Computed values

According to PET-MAD-S 1.6 (machine-learned potential), the La-Al compound LaAl$_{4}$ in I4/mmm has a cell volume per atom of 21 Å³ per atom. At the PET-OMat-S (machine-learned potential) level, In2PSb in P3m1 shows a cell volume per atom of 31 Å³ per atom. At the r2SCAN level, cobalt nickel silicide (CoNiSi$_{4}$) in C2/m shows a theoretical energy gap of 0.0 eV. According to WC, indium gallium arsenide (In$_{2}$GaAs$_{3}$) in Cm has a theoretical energy gap of 0.0 eV. At the PBEsol level, a neutral C interstitial in L12 PdAu3 in Pm-3m (32-atom cell, Pd-rich) (remark: doubtful: it includes the strain energy of another functional's geometry) shows an energy of formation of 2.4 eV. According to PBEsol, a Nb-on-Hf substitution (NbHf) in hafnium titanium nitride (HfTiN) in Cmmm (1 out of 8) has a substitution energy E$_{sub}$ of 0.5 eV. According to PBEsol, the (010) surface of BiSbTe4 in C2/m (4.6 Å film) has a theoretical E$_{g}$ (direct) of 0.416 eV. At the PBEsol level, the (100) face of yttrium iron silicide (YFe$_{2}$Si$_{2}$) in I4/mmm (5.9 Å slab) (remark: doubtful) shows a workfunction of 4.4 eV.